Q: What does TASK on r2SCAN geometries give for InN (space group P6_3mc) doped with 8.9×10²⁰ cm⁻³ of Ge replacing 2.78% of the In atoms (regularly spaced neutral dopants, constrained to the pristine r2SCAN cell, no SO coupling) (remark: the same calculation in HSE06 missed its lab check)?
A: The computed bandgap shift of the undoped host with the same number of added electrons and a uniform compensating background is -0.047 eV, the increase in the optical gap ΔEg,opt (undoped host, equal electron density in jellium) is 1.662 eV, the optical mass m_opt with the donors replaced by host atoms and jellium at the same free-electron count is 0.391 m0 and the unscreened ωp of the jellium-compensated pristine host at equal electron concentration is 1.77 eV.

Q: What does r2SCAN on r2SCAN+rVV10 geometries give for a free-standing (010) film of 6 cation layers cut from polar orthorhombic (Pca21) ZrO2 (polar axis c, 2×1 cell, bare, doped with 2 Al for Zr and 1 O vacancy per 54 Å² cell, dopants in the second cation layer) (remark: the same calculation in r2SCAN+rVV10 missed its lab check; the doped film is only metastable with the dopants in the middle; includes a rearrangement of a face with the dopants in the middle)?
A: The Al segregation energy ΔE_seg (mid-film reference, negative when energetically preferred) is -0.089 eV per Al.

Task: estimate the B3LYP-D4/C-PCM result for INT2 for cleavage of the Si-Si bond of the silicon model cluster SiH(SiH3)F-SiH3 by NH2O⁻ in aqueous solution (3 further explicit waters, etchant at 1 mol/L, associative path; at this point: with the bond broken and a new group on the center).
Answer: internuclear distance of the scissile Si–Si bond to the leaving group 3.252 Å, Si-O bond length (entering group) 1.678 Å and angle subtended at the central atom by the added group and the leaving group 91 deg

Q: What does rev-vdW-DF2 give for the reaction IrCl(CO)3* → IrCl(CO)2* + CO* on Si-terminated IrSi(011) (axes b < a < c) precovered with 10.2 H per nm² (1.57 nm² cell) (remark: the layer rearranges into a higher form than its reference, and a lower one may exist)?
A: The iridium-carbon distance in the activated complex (bond being broken) is 2.47 Å, the absolute value of the transition-state imaginary frequency, frozen slab is 70 cm^-1, the net QTAIM charge on the adsorbate in the transition state is -1.10 e and the zero-point energy contribution to the forward activation barrier is -0.01 eV.

Q: What does r2SCAN give for ruthenium solute at the Σ7 CSL symmetric tilt boundary (321)[-111] in fcc copper (preferred segregation site, areal solute density 1/0.96 nm⁻²)?
A: The closest Ru-Cu separation at the solute atom is 2.50 Å, the Bader partial charge of the Ru impurity atom is -0.13 e, the Hirshfeld spin moment of the Ru solute is 0.77 μB and the Ru solute Voronoi volume is 13.5 Å^3.

Task: estimate the rev-vdW-DF2 result for the loss of one H atom from adsorbed CH3OH to the Ru(10-15) surface, leaving CH3O* and H*, at an oxygen precoverage of 8.9 atoms per nm² (in-plane cell area 1.35 nm²) (remark: the layer rearranges into a higher form than its reference, and a lower one may exist; the search may have missed a lower arrangement of the layer).
Answer: oxygen-hydrogen distance in the activated complex (bond being broken) 1.43 Å, absolute value of the transition-state imaginary frequency, frozen slab 1152 cm^-1, net QTAIM charge on the adsorbate in the transition state -0.25 e and zero-point energy contribution to the forward activation barrier -0.25 eV

Q: What does r2SCAN+rVV10 give for Zr(NEtMe)4 adsorbed on bare wurtzite ZnO(10-10) (molecular adsorption, coverage 0.54 nm⁻²)?
A: The E_def(surface) is 1.19 eV, the adsorbate preparation energy is 2.94 eV, the adsorbate-surface interaction energy relative to the deformed fragments is -8.09 eV and the nonlocal correlation contribution to the adsorption energy (dispersion) is -1.12 eV.

Q: What does HSE06 give for a S-for-O substitution (SO) in ordered Hf0.5Zr0.5O2 in Pc (O site, CN = 2 Hf + 1 Zr, ⟨d⟩ = 2.11 Å, M = 1 μB (q = +3) and 0 μB (q = +2), metastable geometry for q = +2) (remark: one charge is never the lowest (negative U); the host also self-traps holes; such energies were too low in their lab check)?
A: The Franck-Condon photoionization energy for hole release from charge +3 is 2.53 eV.

Task: estimate the harmonic transition-state theory on r2SCAN+rVV10//rev-vdW-DF2 result for CH3CH(CH3)OH* dissociation to CH3C(CH3)OH* and H* on the Ir(111) surface with 1.9 preadsorbed EtCp ligands per nm² (in-plane cell area 1.61 nm²) (remark: the same calculation in rev-vdW-DF2 missed its lab check on clean surfaces' barriers; any barrier to entering the layer is left out; may be too fast, as any rise to the separated fragments isn't counted).
Answer: decadic logarithm of the reactive sticking coefficient at 300 °C in the absence of blocking by the layer -2.6

Task: estimate the r2SCAN ΔSCF result for a hydroxyl's O at interstitial H (charge -1; with two electrons trapped on metals) in amorphous multicomponent oxide with In, Ga and Zn cations in a mole ratio of 1:4:1 (remark: a learned potential made the glass; without the cell's charged background, about 0.2 eV higher per unit of positive charge; some sites may ionize in a larger cell; some sites aren't minima in HSE06; most sites include a lasting rearrangement of the glass; most sites are probably less stable than at charge +1).
Answer: average O 1s chemical shift from the mean oxygen binding energy in the defect-free film (34 sites) 0.99 eV, ΔBE(O 1s) relative to the O mean in the defect-free film (min of 34 sites) -0.26 eV, highest O 1s core-level shift among 34 sites, relative to the mean O 1s binding energy of the defect-free film 1.87 eV, O 1s core-level shift (CLS) averaged over the 7 sites with 2 Ga as bonded neighbours and referenced to the mean O binding energy in the defect-free film 1.23 eV, mean O 1s binding-energy shift of the 7 sites coordinated by 1 In and 1 Ga, referenced to the mean for O in the defect-free film 0.87 eV and mean O 1s binding-energy shift of the 4 sites coordinated by 1 In and 2 Ga, referenced to the mean for O in the defect-free film 1.14 eV

Q: What does r2SCAN+rVV10//rev-vdW-DF2 give for the reaction CoH(tmeda)Cl* → Co(tmeda)Cl* + H* on Co(0001) (tmeda: tetramethylethylenediamine) (remark: the same calculation in rev-vdW-DF2 missed its lab check; only an estimate, as no saddle converged)?
A: The forward barrier Ea,fwd, referenced to the adsorbed reactant is 0.51 eV.

Task: estimate the HSE06 (partly with r2SCAN force constants) + T-matrix and Boltzmann transport result for a P-for-O substitution (PO) in rutile SnO2 (q = +3, P relaxed into a vacancy–P_i-like complex, phonon–electron scattering omitted, n_def = 1 × 10^20 cm^-3, directional avg.) (remark: the same calculation in r2SCAN missed its lab check on dopants that give free carriers; the defect's scattering is probably a little low).
Answer: phonon thermal conductivity at room temperature with mean free paths limited to 20 nm by boundary scattering 7.89 W/(m K), phonon thermal conductivity at room temperature with mean free paths limited to 100 nm by boundary scattering 11.4 W/(m K) and phonon thermal conductivity at room temperature with mean free paths limited to 1000 nm by boundary scattering 15.6 W/(m K)

Q: What does PBEsol give for Mo substituting for Al at the Σ11 (113)[1-10] symmetric tilt grain boundary in L12 Al3Sc (one solute atom per 1.11 nm²) (remark: not checked against measurements)?
A: The Δ(2γ_int) per solute atom in the Rice-Wang model, solute in the as-cleaved position (negative = embrittling) is 0.90 eV.

Q: What does HSE06-D3(BJ)//r2SCAN+rVV10 give for the reaction AsH3(g) → AsH2* + H* (dissociative adsorption; AsH2 goes to the Al atom and H to the N atom) at two top atoms that face each other across a trough (bare Al and bare N) on bare AlN (10-10) surface (in-plane supercell area of 1.23 nm²) (remark: r2SCAN+rVV10 missed its lab check on barriers)?
A: The activation energy Ea measured from the adsorbed state is 0.30 eV, the ETS relative to the separated reactants is -0.85 eV and the Ea (reverse) is 1.33 eV.

Task: estimate the r2SCAN result for a Ga atom (bonded to 4 O; 3.29 Å from the defect) at an O vacancy holding two H (charge +2; as one H on metal and a hydroxyl; the missing O was bonded to 2 Ga and 2 Zn; nearest metals Ga at 1.9 Å, Zn at 1.9 Å, Ga at 2.4 Å, Zn at 2.5 Å and Zn at 3.3 Å) in a-Ga-Zn-O (cation ratio Ga:Zn = 2:1) (remark: such values missed their lab check; a learned potential made the glass).
Answer: ⁷¹Ga QCC (C_Q) 29.7 MHz and asymmetry parameter η of the electric field gradient tensor 0.23

Task: estimate the DD-PBE0 on r2SCAN geometries result for Mo interstitial in a-Zn2SiO4 (0 charge state, average over supercells) (remark: not checked against measurements; a learned potential made the glass; charge or spin leaves the guest in some cells; an electronic state is unsure; a saddle is unconfirmed; a lower path may be missing).
Answer: Em (10 Å, from lowest-energy site) 2.67 eV